{"compound": "OH-covered amorphous SiO2 (4.1 nm⁻²)", "system": "etch step (*O)SiF3 + HF(g) → *OH + SiF4(g) (HF breaking the last Si-O back bond, with a neighbouring group of the surface as the proton's relay; once the site has reacted with 1 HF), bonded neighbors of one Si in the initial state: F (1.56 Å), F (1.57 Å), F (1.57 Å), O (1.59 Å), lateral cell area 1.45 nm²", "method": "rev-vdW-DF2//r2SCAN+rVV10", "remark": "not checked against measurements; a better way to the gas may need less; one patch of a glass that a learned potential made; one site of one small amorphous model; the surface is metastable, as it has a lower form", "E_des of the gaseous product [eV]": 0.28}